Simulation summary

DFT-r2SCAN gives La2Mn2Si2N (C2/m) a bulk modulus B of 86 GPa. r2SCAN+rVV10 predicts that CsLaTe2 (R-3m) has a bulk modulus B of 28 GPa. DFT-r2SCAN gives YAgAuIn (F-43m) a bulk modulus B of 95 GPa. DFT-r2SCAN gives NaSr4B3N6 (Im-3m) a bulk modulus B of 79 GPa.